DFT results

According to GGA-PBEsol, O2 Te1 (space group C2, No. 5) has a lattice constant b of 4.736 Å, a lattice constant c of 5.364 Å, a density of 5.935 g/cm³ and a β of the conventional cell of 94.94 °. Experimentally, O2 Te1 (paratellurite, P41212) has a density of 5.99 g/cm³ (298 K).